Calculated properties

1. Ti2AlC [P63/mmc], MAX-phase structure, in tension along [0001], other stresses relaxed: PBEsol true tensile stress (at 1% tensile strain) 2.57 GPa, true tensile stress (at 2.5% tensile strain) 6.25 GPa, true tensile stress (at 5% tensile strain) 11.7 GPa, true tensile stress (at 7.5% tensile strain) 16.2 GPa, true tensile stress (at 10% tensile strain) 19.6 GPa, true tensile stress (at 12.5% tensile strain) 22.3 GPa
2. tetragonal SrTiO3 [I4/mcm], Rh_Ti, charge +1, spin 1, about C1 symmetry, nucleus: Rh with 6 O at 1.86 to 1.99 Å, part of the defect and with the most spin: PBEsol on HSE06 geometries (remark: transition-metal guests' couplings missed their lab check; some of the distortion may be the host's own; the orbital term is left out, and may be large) isotropic ¹⁰³Rh hyperfine coupling a 22.5 MHz, axial ¹⁰³Rh hyperfine coupling b (A∥ = a + 2b) -9.07 MHz
3. gas-phase protolysis MgCp2 + HCl → MgCpCl + CpH: transition-state theory with Eckart tunneling on PBE0-D3(BJ)//ωB97X-D3(BJ) (remark: the same calculation in ωB97M-V missed its lab check on rates; a lower saddle may exist) log10 of the rate constant in cm³ molecule⁻¹ s⁻¹ (100 °C, high-pressure limit) -14.5, log10 of the rate constant in cm³ molecule⁻¹ s⁻¹ (200 °C, high-pressure limit) -14.0, log10 of the rate constant in cm³ molecule⁻¹ s⁻¹ (300 °C, high-pressure limit) -13.7, log10 of the rate constant in cm³ molecule⁻¹ s⁻¹ (400 °C, high-pressure limit) -13.4
4. amorphous InGaO_x (In/Ga = 1/2), Ga atom (neighbours O at 1.83, 1.98, 2.10 and 2.21 Å; H at 1.56 Å; nearest metal Ga at 2.95 Å; 1.56 Å from the defect) at an O vacancy holding two H (charge 0; as two H on metals; the missing O was bonded to 3 Ga; nearest metals Ga at 1.9 Å, Ga at 2.3 Å, Ga at 2.4 Å, Ga at 2.9 Å and Ga at 3.0 Å): r²SCAN (remark: not checked against measurements; a learned potential made the glass; with the core hole its sign may differ) initial-state Ga 1s binding-energy shift (relative to its element's mean in the defect-free film) 0.02 eV, initial-state Ga 1s binding-energy shift (relative to the same atom without the defect) -0.10 eV
5. AlH2(hfac) adsorbed on Al/Cu-terminated θ-CuAl2(101), hfac: hexafluoroacetylacetonate: rev-vdW-DF2 (remark: this method missed its lab check on binding energies) harmonic free energy of adsorption at 10 Pa (200 °C) -0.53 eV, harmonic free energy of adsorption at 10 Pa (300 °C) -0.22 eV, harmonic free energy of adsorption at 10 Pa (400 °C) 0.08 eV
6. hafnon (HfSiO4), Mn_Hf, charge -2, spin 5/2, about D2d symmetry, nucleus: Si with 4 O at 1.60 to 1.64 Å, 3.0 Å from the atom with the most spin, mean of 2 alike: r2SCAN on HSE06 geometries (remark: the isotropic part lacks core polarization) isotropic ²⁹Si hyperfine coupling a 0.22 MHz, axial ²⁹Si hyperfine coupling b (A∥ = a + 2b) -0.54 MHz
7. amorphous Ga-Zn oxide (Ga:Zn = 1:1), Zn atom (bonded to 4 O at 1.94 to 2.01 Å) (the higher in coupling of 2 such), defect-free, quenched sample 8: LAK on r2SCAN geometries (remark: such values missed their lab check; a learned potential made the glass) quadrupole coupling C_Q of ⁶⁷Zn -8.4 MHz
8. hydroxylated m-HfO2(001) slab with 7.6 bridge-bonded OH per nm² of surface, C atom (bonded to 3 H and N; one of 8 alike) of intact adsorbed Hf(NMe2)4, coverage 0.95 × 10¹⁴ cm⁻²: r2SCAN ΔSCF on r2SCAN+rVV10 geometries (remark: not checked against measurements; at best metastable, as a reacted form is lower) core-level C 1s binding-energy shift (relative to C bonded to 3 H and N in gaseous Hf(NMe2)4, a mean over 8 such atoms) -0.55 eV, initial-state part of the C 1s shift (relative to C bonded to 3 H and N in gaseous Hf(NMe2)4, a mean over 8 such atoms) 0.45 eV, final-state (screening) part of the C 1s shift (relative to C bonded to 3 H and N in gaseous Hf(NMe2)4, a mean over 8 such atoms) -1.00 eV
9. Ge [Fd-3m], ordered alloy with S on 1 of 16 Ge sites, neutral Ge15S cell of symmetry F-43m, in shear on (111) along [11-2], other stresses relaxed: PBEsol (remark: past the peak, where the crystal may have given way) true shear stress (at 28.4% shear strain) 2.38 GPa
10. uncovered amorphous InGaZnO4 surface, one impact of a neutral 5 eV Cl atom, along the surface normal, aiming point 0.1 Å from the uppermost In atom, trajectory missing O at the top by 1.69 Å and In 1.2 Å below the top by 0.10 Å, 0 K slab: r2SCAN molecular dynamics (remark: not checked against measurements; one trajectory, not a mean; a learned potential made the glass) number of the slab's bonds left broken 0.00
11. protonolysis reaction HfCl2I2(g) + HI(g) → HfClI3(g) + HCl(g): transition-state theory with Eckart tunneling on r2SCAN-D4//ωB97X-D3(BJ) (remark: the same calculation in ωB97M-V missed its lab check on rates) log10 of the rate constant in cm³ molecule⁻¹ s⁻¹ (100 °C, high-pressure limit) -17.5, log10 of the rate constant in cm³ molecule⁻¹ s⁻¹ (200 °C, high-pressure limit) -16.6, log10 of the rate constant in cm³ molecule⁻¹ s⁻¹ (300 °C, high-pressure limit) -16.0, log10 of the rate constant in cm³ molecule⁻¹ s⁻¹ (400 °C, high-pressure limit) -15.5
12. reaction Al(CH3CH(CH2)CH3)2(iPr-amd)* → Al(CH3CH(CH2)CH3)(iPr-amd)* + CH3CH(CH2)CH3* on Al-terminated Ni2Al3(10-11), iPr-amd: N,N'-diisopropylacetamidinate: harmonic transition-state theory on r2SCAN+rVV10//rev-vdW-DF2 (remark: the same calculation in rev-vdW-DF2 missed its lab check on barriers) log10 of the forward rate constant in s⁻¹ (200 °C) 5.6, log10 of the forward rate constant in s⁻¹ (300 °C) 6.9, log10 of the forward rate constant in s⁻¹ (400 °C) 7.8, log10 of the backward rate constant in s⁻¹ (300 °C, per site at unit coverages) -5.5, log10 of the reaction probability per collision from the gas (300 °C) -0.3
13. c-BN, S_N-C_N associate, charge 0, atom: B with 1 C at 1.54 Å, 2 N at 1.55 Å and 1 S at 1.78 Å, 1.5 Å from the defect: HSE06 ΔSCF on r2SCAN geometries (remark: such values missed their lab check, which had only other elements) core-level B 1s binding-energy shift (relative to the perfect crystal) -1.40 eV
14. amorphous SiOₓ with x = 1.75 (modelled as Si40O70), one He atom, at one cell's bottleneck, in a ring of 7 Si and 7 O atoms, centred 2.07 Å from the nearest atom of the undisturbed glass, closest contact He to O 2.28 Å: r2SCAN+rVV10 (remark: the glass is a bond-switching model) length of the hop over the barrier 5.0 Å, largest net move of an atom of the glass in the hop over the barrier 0.1 Å, barrier of that single hop from its shallower side (at coarser settings) 0.35 eV, barrier of that single hop from its deeper side (at coarser settings) 0.42 eV
15. a-Si3N4 surface at coverages of 4.3 nm⁻² for NH2 and 4.3 nm⁻² for NH, etch step (*N)2(*NH)Si(NH2) + HF(g) + NH3(g) → (*N)(*NH)SiF(NH2) + *NH + NH3(g) (HF breaking the Si-N back bond (to *N), with NH3 as the proton's relay), at the Si atom initially coordinated to four N atoms at 1.71, 1.71, 1.81 and 1.85 Å, breaking the 1.81 Å bond, 1.16 nm² supercell: RPBE//r2SCAN+rVV10 (remark: r2SCAN+rVV10 missed its lab check on barriers; a lower path may exist; its edge-sharing tetrahedra may be unusually reactive; one patch of a glass that a learned potential made; one site of one small amorphous model; the surface is metastable, as it has a lower form) transition-state energy (relative to the separated reactants) 1.30 eV, reverse barrier (from the adsorbed products) 0.76 eV
16. amorphous InGaO_x (In/Ga = 2/1), O atom (of a hydroxyl; neighbours In at 2.22 Å (which has 5 O), Ga at 2.22 Å (6 O), In at 2.43 Å (6 O); H at 0.971 Å; 0.97 Å from the defect) at interstitial H (charge +1; as a hydroxyl; nearest metals In at 2.6 Å, Ga at 2.6 Å, In at 2.7 Å, In at 2.8 Å and In at 3.5 Å): r2SCAN with a full core hole (remark: such values missed their lab check; a learned potential made the glass) shift of the onset of the O K-edge absorption (relative to the same atom without the defect) 1.75 eV, shift of the centroid of the O K-edge absorption (relative to the same atom without the defect) 0.65 eV
17. Mo at the coincidence interface of W(001) with TiN(001), one solute atom per 0.80 nm², matched at 8:9 surface cells, rotated by 45°, TiN strained by -0.2% and -0.2%: PBEsol (remark: the same calculation in r2SCAN missed its lab check; an idealized interface, with no sites tried inside the TiN) Rice-Wang change in the work of separation per solute atom (negative if embrittling) (solute on the TiN fracture surface) 4.86 eV
18. interstitial H atom near the interface of a HfSiO4 layer on Si(001), 6.8 Å into the amorphous HfSiO4 from interface 1, the upper (001) face of Si against HfSiO4, bonded to 1 O at charge +1, bonded to 1 Hf at charge -1: TASK (remark: one site in one model; the same calculation in HSE06 missed its lab check) transition level above valence band of Si (+1/-1) 0.44 eV
19. amorphous InZnO_x (In/Zn = 5/1), O atom (bonded to 4 In; 3.14 Å from the defect) at an O vacancy holding two H (charge 0; as two H on metals; the missing O was bonded to 3 In; nearest metals In at 1.8 Å, In at 2.2 Å, In at 2.3 Å, In at 3.1 Å and In at 3.3 Å): HSE06 on r2SCAN geometries (remark: such values missed their lab check; a learned potential made the glass; includes a lasting rearrangement of the glass) quadrupole coupling C_Q of ¹⁷O -2.63 MHz
20. intermediate complex on the reactant side of the transition state for the gas-phase insertion IrCl3 + SiF2 → Ir(SiClF2)Cl2, on the triplet surface: ωB97X-D3(BJ) Ir-Cl distance (bond that the reaction breaks) 2.25 Å, Ir-Cl Mayer bond order (bond that the reaction breaks) 0.93, Ir-Si distance (bond that the reaction forms) 2.16 Å, Ir-Si Mayer bond order (bond that the reaction forms) 1.40, Si-Cl distance (bond that the reaction forms) 3.17 Å, Si-Cl Mayer bond order (bond that the reaction forms) 0.11
21. wurtzite BeO [P63mc], Sc on Be's site: HSE06 (remark: less sure for a partly filled d or f shell; a charge may not be stable; an unsure finite-size correction; the host's gap may be too narrow; this method missed its lab check) transition level above valence band (-3/-5) 9.49 eV, transition level below conduction band (-3/-5) 0.07 eV
22. thermal ALD of Ru on Ru(10-11) from alternating pulses of (EtCp)2Ru and H2O, doses: 10 Pa for 2 s then 100 Pa for 10 s, with 5 s purges: a mean-field microkinetic model on rev-vdW-DF2 (worse than guessing on published processes) (remark: this model missed its lab check; the model has no sink for the precursor's carbon, so any that stays limits growth; self-limited growth) net Ru growth per cycle (300 °C) 0.95 atoms/nm², net Ru growth per cycle (400 °C) 1.3 atoms/nm²
23. cubic Mo3Al [Pm-3n], P_i, minimum-energy P site, neighbors: 3 Mo and 2 Al, Mo dislodged from host lattice sites, PH3 precursor giving off H2: r²SCAN (remark: not checked against measurements) solution energy (without zero-point energy) 4.34 eV, solution energy (with zero-point energy) 4.17 eV
24. otherwise H-covered 3C-SiC(001)-2×1, reaction SiHCl(g) → SiHCl* (addition to dangling bonds; one Si atom bonds to the bare site) at a bare Si atom, with an H-terminated Si neighbour, 1.52 nm² supercell: rev-vdW-DF2//r2SCAN+rVV10 (remark: not checked against measurements) reaction energy (from the separated reactants to the product) -2.09 eV
25. α-cristobalite SiO2(101) with 4.9 single silanols per nm², band of the antisymmetric Si-O stretch of O bonded to two Si (one mode per cell) at the reacting site before the step O-SiMe3* + WF6 → O-WF5* + SiMe3F (earlier: SiMe3(NMe2) binds at O-H and loses NMe2 as HNMe2), 1.6 nm² cell: rev-vdW-DF2 mean length of the stretching bonds 1.640 Å
26. protonolysis reaction Ru(NH2)F4(g) + NH3(g) → Ru(NH2)2F3(g) + HF(g): ωB97M-V//ωB97X-D3(BJ) (remark: this method missed its lab check on transition metals' reaction enthalpies) reaction enthalpy at 298 K -61.7 kJ/mol, Gibbs energy of reaction at 100 °C and 1 bar -57.0 kJ/mol, Gibbs energy of reaction at 200 °C and 1 bar -56.0 kJ/mol, Gibbs energy of reaction at 300 °C and 1 bar -55.2 kJ/mol, Gibbs energy of reaction at 400 °C and 1 bar -54.6 kJ/mol
27. thermal ALD of RuAl on Al-terminated RuAl(100) from Ru(dmbd)(CO)3, then Al(C2H5)3, doses: 10 Pa for 2 s then 100 Pa for 10 s, with 5 s purges, dmbd: 2,3-dimethylbutadiene: a mean-field microkinetic model on rev-vdW-DF2 (worse than guessing on published processes) (remark: this model missed its lab check; growth from the precursor alone may be false; the model has no sink for the precursor's carbon, so any that stays limits growth; the cycles deposit an excess of the co-reactant's metal, with solid Al2O3 favoured; the co-reactant alone keeps depositing its own metal) net Al growth per cycle (300 °C) 18 atoms/nm²
28. substitutional tin (Sn_Ga) with additional hydrogen near the a-Al2O3/a-InGaZnO4 heterointerface, within non-crystalline InGaZnO4, 2.5 Å from interface no. 2: HISS (remark: one site in one model; the glass itself may hold the carrier; includes a wider rearrangement of the stack; the same calculation in HSE06 missed its lab check) transition level above valence band of amorphous InGaZnO4 (+2/0) 3.45 eV
29. reaction C6H6* → cyclo[CCHCHCHCHCH]* + H* on Si-terminated tetragonal WSi2(112) precovered with 14.5 Si per nm², 1.24 nm² surface supercell: harmonic transition-state theory on r2SCAN+rVV10//rev-vdW-DF2 (remark: the same calculation in rev-vdW-DF2 missed its lab check on clean surfaces' barriers; the layer rearranges into a lower form than its reference; an adsorbed state may be short-lived; the search may have missed a lower arrangement of the layer) log10 of the forward rate constant in s⁻¹ (200 °C) 2.3, log10 of the forward rate constant in s⁻¹ (300 °C) 4.3, log10 of the forward rate constant in s⁻¹ (400 °C) 5.7
30. a shorted capacitor of polar (Pca21) Hf0.5Zr0.5O2 (001) between RuAl(110) electrodes, 8 cation planes thick, ordered alloy, CsCl-type RuAl strained to fit the film, abrupt single-domain model, polarization counted from cubic fluorite, with 1/2 N added for each outermost cation at its top interface: r2SCAN+rVV10 (remark: not checked against measurements; such voltages were far off in lab checks, mostly with the wrong sign) built-in voltage (top electron barrier minus bottom, at zero displacement field) -0.08 V
31. bare (001) surface of C54-TiSi2, surface Ti atom (bonded to 8 Si, and to Cl of the adsorbate; 0.1 Å above the adsorbate-free surface's top heavy atom; one of 2 alike) beside reacted SnCl4 (split into Cl2Sn (on Si and Ti) and 2 × Cl (on Ti)), coverage 0.64 × 10¹⁴ cm⁻²: PBEsol ΔSCF on r2SCAN+rVV10 geometries (remark: its lab check passed, but had no case like this; the thin slab distorts; the surface is metastable, as it has a lower form; other products may be lower) core-level Ti 2p3/2 binding-energy shift (relative to the substrate's own line) 0.84 eV
32. short-circuited Rh/o-Hf0.5Zr0.5O2/Rh heterostructure (polar Pca2_1 phase, all layers (111)-oriented), 6 cation planes thick, ordered alloy, fcc Rh strained to fit the film, abrupt single-domain model, polarization counted from cubic fluorite, with 1/2 O added for each outermost cation at its top interface, polarized toward the top interface: PBEsol on r2SCAN+rVV10 geometries (remark: not checked against measurements; includes any change in the interface's reconstruction) energy change from the stoichiometric interface (relative to O2 at 0 K, uncorrected) -2.32 eV per O added